First-principles data

At the optB88-vdW//rev-vdW-DF2 level, H2(ads) → 2 H(ads) on Mo(110) covered with 1.8 CH2CHCH2 nm⁻² (A = 1.12 nm²) (remark: not checked against measurements) shows a reaction energy (each species adsorbed separately) of -1.09 eV.
According to HSE06 ΔSCF on r²SCAN+rVV10 geometries, a C atom (bonded to 3 H and C; one of 3 alike) of intact adsorbed tBuCOOH on amorphous HfO2 with 6.7 OH per nm² (coverage 0.84 per nm²) (remark: not checked against measurements; one small patch, and a learned potential made the glass; at best metastable, as a reacted form is lower) has a core-level C 1s binding-energy shift (relative to C bonded to 3 H and C in gaseous tBuCOOH) of -1.02 eV.
At the DFT-HSE06 level, Ir on Ga's site in CuAu-I ordered InGaAs2 in P-4m2 (net spin 0 μB at charge +2 and 1 μB at charge +1) (remark: from an extrapolated curve; such barriers missed their lab check, and real ones can be far lower) shows a classical capture barrier from the configuration-coordinate curves (electron capture at charge +2) of 0.29 eV.
According to transition-state theory on CCSD(T)//PBE0-D3(BJ), the gas-phase reaction VCp2 + H2O → VCp(OH) + CpH (remark: not checked against measurements; the saddle lies below the separated products; the barrier from the reactants' complex may be much higher) has a log10 of the rate per molecule in s⁻¹ under 100 Pa of the co-reactant (200 °C) of -9.3, a log10 of the rate per molecule in s⁻¹ under 100 Pa of the co-reactant (300 °C) of -7.0 and a log10 of the rate per molecule in s⁻¹ under 100 Pa of the co-reactant (400 °C) of -5.4.
According to r²SCAN-D4/SMD//B3LYP-D4, the B-O bond-breaking step in the etching of borosilicate glass by aqueous H3PO4 + H3O⁺ (cluster model B(OH)2-OSi(OH)3) (extra explicit H2O: 3, etchant: 1 mol/L, preassociated, mechanism: associative) (remark: this method missed its lab check) has a Gibbs energy barrier at 25 °C (largest rise from the reactants or any minimum reached first) of 47.8 kJ/mol and a log10 of the Eyring rate per bond in s⁻¹ (25 °C, 1 mol/L of preassociated etchant) of 4.4.
According to RPBE-D3//r²SCAN+rVV10, HNMe2 adsorbed on Si(100)-(2×1), with one F on each dimer atom (molecular adsorbate, areal density 0.85 nm⁻²) (remark: not checked against measurements) has an adsorption energy (negative if bound) of -0.52 eV.
According to r²SCAN+rVV10 on r²SCAN geometries, (111) cleavage through a layer of substitutional Hf on Al sites in Al in Fm-3m, #225 (3.63 Hf atoms/nm² (1 per 4 primitive surface cells), charge-neutral supercell, cleaved between atomic layers 2.30 Å apart) (remark: the same calculation in r2SCAN missed its lab check) has a change in the relaxed work of separation per Hf atom (its segregation energy from the crystal to the new surface, negative if it embrittles) of 0.32 eV and a relative change in the relaxed work of separation (from the pure crystal's) of 8.3 %.
According to r²SCAN+rVV10, amorphous Al2O3 with 7.2 HCl nm⁻² adsorbed on the clean surface (cell area 1.11 nm²) (remark: a rebuilt layer, which a real surface needn't reach; one patch of a glass that a learned potential made) has a shift of the vacuum level from the unmodified surface (against the potential deep in the slab) of 2.02 eV.
At the rev-vdW-DF2 level, the splitting of surface-bound BOC(CH3)(CHC(CH3)(O)) into surface-bound acac and one B adatom on the (0001) face of Ru (acac: acetylacetonate) shows a B-O distance in the transition state (breaking bond) of 2.13 Å, a magnitude of the transition state's imaginary frequency (rigid slab) of 79 cm-1, a net Bader charge on the adsorbate in the transition state of -0.52 e and a zero-point correction to the forward barrier of -0.02 eV.
At the r²SCAN+rVV10 level, the reaction O-H* + GaEt3 → O-GaEt2* + C2H6 (first ligand exchange) on hydroxylated bixbyite In2O3(111), with 3.4 bridging OH per nm² (1.78 nm² cell) shows a length of the new Ga-O bond in the product of 1.94 Å.
According to HSE06 ΔSCF on r²SCAN+rVV10 geometries, a C atom (bonded to H, O and 2 C; one of 3 alike) of gaseous triisopropoxooxovanadium (VO(OiPr)3) (isolated molecule) (remark: its lab check passed, but lacked some of these elements) has a core-level C 1s binding energy (from the vacuum level, calibrated to one measured line) of 292.03 eV and a core-level C 1s binding-energy shift (relative to C bonded to 4 H in gaseous CH4) of 1.19 eV.
According to HSE06 (partly with r²SCAN force constants) + T-matrix and Boltzmann transport, gold on the silicon site in β-Si3N4 (orientationally averaged, 1×10²⁰ cm⁻³ defects in the -3 charge state, Au displaced from the lattice site on relaxation, without phonon–carrier scattering) (remark: the same calculation in r2SCAN missed its lab check on dopants that give free carriers; the defect's scattering is probably a little low; this method makes the pure crystal's conductivity far too high) has an added thermal resistivity at 300 K of 18 m K/kW.